DFT results

| formula | case | theory | remark | Bader charge of W (ground state) [e] | Bader charge of W (with the core hole, counting its charge) [e] | range of the initial-state W 4f7/2 shifts over the like atoms (highest less lowest) [eV] |
|---|---|---|---|---|---|---|
| clean (110) surface of tungsten | surface W atom (bonded to 10 W, and to O and C of the adsorbate; level with the adsorbate-free surface's top heavy atom; one of 3 alike) beside intact adsorbed Mo(CO)6, surface coverage 0.88 nm⁻² | r²SCAN on r²SCAN+rVV10 geometries | at best metastable, as a reacted form is lower | 0.36 | -0.21 | 0.08 |